DFT results

Formula  Symmetry  Functional  Remark  Formation energy referenced to the R-3m phases of SrCaCl4 and SrCaBr4 [meV/atom]
SrCaBrCl3  R3m  rev-vdW-DF2  doubtful: the cell and its end members may not have kept one structure  14.88